Computed values

[r²SCAN] Mg6PtIn2 (P31m), Ag substituting for In, 1 in 12: a-axis lattice constant = 8.020 angstrom, cell length c = 3.370 angstrom, mean dopant–neighbour distance over the 11 closest atoms = 3.040 angstrom, change in average atomic volume = -1.171 %
[r²SCAN] Fe2O9RuSr3 (P-3m1, #164), iron-site cobalt, 1 in 6: a-axis lattice constant = 5.477 angstrom, cell length c = 6.721 angstrom, mean dopant–neighbour distance over the 6 closest atoms = 1.914 angstrom, change in average atomic volume = -0.924 %
[r²SCAN] ordered Hg0.25Zn0.75S0.625Se0.375 (P3m1, #156): a-axis lattice constant = 3.942 angstrom, cell length c = 26.40 angstrom
[r²SCAN] AsCu3S4 (P-43m, #215), copper-site niobium, 1 in 12: a-axis lattice constant = 5.336 angstrom, mean dopant–neighbour distance over the 4 closest atoms = 2.301 angstrom, change in average atomic volume = 4.386 %
[r²SCAN] lutetium(III) telluride (R-3, #148), lutetium-site zirconium (site 2 of 3), 1 in 12: a-axis lattice constant = 7.394 angstrom, cell length c = 21.24 angstrom, mean dopant–neighbour distance over the 6 closest atoms = 2.963 angstrom, change in average atomic volume = -1.234 %
[HSE06] Cl4Fr5H2Rb (P3m1, #156), far pair: a-axis lattice constant = 9.784 angstrom, cell length c = 12.06 angstrom, minimum distance between the two rubidium atoms = 6.825 angstrom
[r²SCAN] ordered Ga0.375Al0.625As (Pmm2, #25), gallium-site indium (site 1 of 2), 1 in 6: a-axis lattice constant = 4.036 angstrom, b-axis lattice constant = 8.065 angstrom, cell length c = 11.39 angstrom, mean dopant–neighbour distance over the 4 closest atoms = 2.598 angstrom, change in average atomic volume = 1.414 %
[r²SCAN] Ruddlesden–Popper O10Sr4Ti3, strontium-site indium (9-fold site), 12.5% In: a-axis lattice constant = 3.895 angstrom, cell length c = 28.04 angstrom, change in average atomic volume = -0.884 %